Calculated properties

- silicon-doped HfO2 in the polar Pca2_1 phase, Si on 6.25% of cation sites, stress-free, one quasi-random Hf30Si2O64 cell: DFT-r2SCAN (remark: not checked against measurements; uncertain, as one strain is very soft) VRH bulk modulus 176 GPa, GH 82 GPa
- Pca2₁ ZrO2 with 6.25% Ta on cation sites and 3.12% N on anion sites, stress-free, one quasi-random Zr30Ta2O62N2 cell: DFT (LDA) (remark: not checked against measurements) VRH bulk modulus 227 GPa, GH 111 GPa
- polar orthorhombic (Pca21) ZrO2 with Si on 3.12% of the cation sites and uncompensated vacancies on 3.12% of the O sites, stress-free, one quasi-random Zr31SiO62 cell: DFT (LDA) (remark: not checked against measurements) VRH bulk modulus 214 GPa, GH 101 GPa
- polar orthorhombic (space group No. 29) Hf0.5Zr0.5O2 co-substituted with Ga (6.25% of cation sites) and Sc (6.25% of cation sites) plus compensating O-site vacancies (3.12% of O sites), stress-free, one quasi-random Hf14Zr14Ga2Sc2O62 cell: DFT (LDA) (remark: not checked against measurements; a more distorted form of the stress-free polar phase is lower) VRH bulk modulus 188 GPa, GH 89 GPa
- HfO2 in the polar orthorhombic Pca2_1 structure with Zr replacing 25% of the cations, the dopants filling adjacent (001) cation planes of the polar phase in turn, stress-free, Hf24Zr8O64 cell: DFT-PBEsol (remark: not checked against measurements) VRH bulk modulus 218 GPa, GH 111 GPa
- tetragonal HfO2 (P42/nmc) whose cation sites are 3.12% La and 3.12% Al and whose O sites are 1.56% vacant for charge compensation, stress-free, one quasi-random Hf30LaAlO63 cell: r2SCAN+rVV10 (remark: not checked against measurements; the tetragonal cell is distorted, and is tetragonal only on average) VRH bulk modulus 234 GPa, GH 90 GPa
- tetragonal polymorph of HfO2 (P42/nmc) with 6.25% of its cation sites taken by Al and 6.25% by P, stress-free, one quasi-random Hf28Al2P2O64 cell: r2SCAN+rVV10 (remark: not checked against measurements; the tetragonal cell is distorted, and is tetragonal only on average) VRH bulk modulus 215 GPa, GH 62 GPa
- Hf0.5Zr0.5O2 with the monoclinic P21/c structure and 6.25% cationic substitution by Ge, stress-free, one quasi-random Hf15Zr15Ge2O64 cell: r2SCAN+rVV10 (remark: not checked against measurements) VRH bulk modulus 212 GPa, GH 91 GPa
- monoclinic ZrO2 (P21/c) with 6.25% of its metal sites occupied by Ge and 3.12% of its O sites empty, the vacancies being uncompensated, stress-free, one quasi-random Zr30Ge2O62 cell: r2SCAN+rVV10 (remark: not checked against measurements) VRH bulk modulus 174 GPa, GH 85 GPa
- HfO2 in the polar orthorhombic Pca2_1 structure with Al replacing 6.25% of the cations and O vacancies on 1.56% (compensating) and 3.12% (uncompensated) of the O sites, stress-free, one quasi-random Hf30Al2O61 cell: DFT-HSE06 (remark: not checked against measurements) VRH bulk modulus 211 GPa, GH 101 GPa
- Pca2₁ ZrO2 with 6.25% Al on cation sites and 3.12% F on anion sites, stress-free, one quasi-random Zr30Al2O62F2 cell: DFT-r2SCAN (remark: not checked against measurements) VRH bulk modulus 188 GPa, GH 92 GPa
- polar orthorhombic (space group No. 29) ZrO2 co-substituted with Y (3.12% of cation sites) and Sc (3.12% of cation sites) plus compensating O-site vacancies (1.56% of O sites), stress-free, one quasi-random Zr30YScO63 cell: DFT (LDA) (remark: not checked against measurements) VRH bulk modulus 222 GPa, GH 102 GPa
- polar Pca2₁ phase of ZrO2 with 6.25 cat.% In and 6.25 cat.% Ta, stress-free, one quasi-random Zr28In2Ta2O64 cell: DFT (LDA) (remark: not checked against measurements) VRH bulk modulus 219 GPa, GH 107 GPa
- P21/c monoclinic phase of ZrO2 with Mg dopants on 3.12% of cation sites and Mo co-dopants on 3.12%, stress-free, one quasi-random Zr30MgMoO64 cell: r2SCAN+rVV10 (remark: not checked against measurements) VRH bulk modulus 161 GPa, GH 89 GPa
- Sm-doped polar orthorhombic Hf0.5Zr0.5O2 (Pca2₁) with Sm on 18.8% of cation sites and charge-compensating vacancies on 4.69% of O sites, stress-free, one quasi-random Hf13Zr13Sm6O61 cell: DFT-HSE06 (remark: not checked against measurements; the polar phase is strongly distorted; a more distorted form of the stress-free polar phase is lower) VRH bulk modulus 190 GPa, GH 82 GPa
- tellurium-doped ZrO2 in the polar Pca2_1 phase, Te on 6.25% of cation sites, stress-free, one quasi-random Zr30Te2O64 cell: r2SCAN+rVV10 (remark: not checked against measurements) VRH bulk modulus 203 GPa, GH 104 GPa
- O-deficient, Bi-doped monoclinic Hf0.5Zr0.5O2 (P21/c), 18.8% of cation sites holding Bi and 4.69% of O sites empty for charge neutrality, stress-free, one quasi-random Hf13Zr13Bi6O61 cell: r2SCAN+rVV10 (remark: not checked against measurements) VRH bulk modulus 182 GPa, GH 73 GPa
- O-deficient, Lu-doped monoclinic HfO2 (P21/c), 12.5% of cation sites holding Lu and 3.12% of O sites empty for charge neutrality, stress-free, one quasi-random Hf28Lu4O62 cell: r2SCAN+rVV10 (remark: not checked against measurements) VRH bulk modulus 200 GPa, GH 94 GPa
- Sb-doped polar orthorhombic HfO2 (Pca2₁) with Sb on 18.8% of cation sites and charge-compensating vacancies on 4.69% of O sites, stress-free, one quasi-random Hf26Sb6O61 cell: DFT-r2SCAN (remark: not checked against measurements) VRH bulk modulus 144 GPa, GH 78 GPa
- tetragonal (P42/nmc) ZrO2 with Gd on 6.25% of the cation sites, Ge on 3.12% of the cation sites and compensating vacancies on 1.56% of the O sites, stress-free, one quasi-random Zr29Gd2GeO63 cell: r2SCAN+rVV10 (remark: not checked against measurements) VRH bulk modulus 202 GPa, GH 71 GPa
- Zn-doped polar orthorhombic Hf0.5Zr0.5O2 (Pca2₁) with Zn on 6.25% of cation sites and charge-compensating vacancies on 3.12% of O sites, stress-free, one quasi-random Hf15Zr15Zn2O62 cell: DFT-r2SCAN (remark: not checked against measurements) VRH bulk modulus 201 GPa, GH 95 GPa
- P21/c monoclinic phase of Hf0.5Zr0.5O2 with Sc dopants on 6.25% of cation sites and Ta co-dopants on 6.25%, stress-free, one quasi-random Hf14Zr14Sc2Ta2O64 cell: r2SCAN+rVV10 (remark: not checked against measurements) VRH bulk modulus 181 GPa, GH 98 GPa
- silicon-doped ZrO2 in the polar Pca2_1 phase, Si on 3.12% of cation sites, stress-free, one quasi-random Zr31SiO64 cell: DFT (LDA) (remark: not checked against measurements) VRH bulk modulus 213 GPa, GH 101 GPa
- polar orthorhombic (Pca21) Hf0.5Zr0.5O2 with uncompensated vacancies on 4.69% of the O sites, stress-free, one quasi-random Hf16Zr16O61 cell: DFT (LDA) (remark: not checked against measurements) VRH bulk modulus 213 GPa, GH 109 GPa